Within r2SCAN+rVV10, the reaction O-H* + Hf(OiPr)4 → O-Hf(OiPr)3* + iPrOH (Hf(OiPr)4 = tetraisopropoxohafnium) at a full inhibitor layer of (dimethylamino)trimethylsilane (bound by SiMe3(NMe2) + H* → SiC3H9* + C2H7N; 2.8 per nm²) on amorphous SiO2 with 4.1 OH per nm² (1.45 nm² cell) (remark: one patch of a glass that a learned potential made; the slab has a lower form) is found to have a shorter reacting H-O distance at the transition state of 1.18 angstrom, a longer reacting H–O bond distance at the saddle point of 1.20 angstrom, a shorter reacting Hf-O distance at the transition state of 2.13 angstrom and a longer reacting Hf–O bond distance at the saddle point of 2.58 angstrom.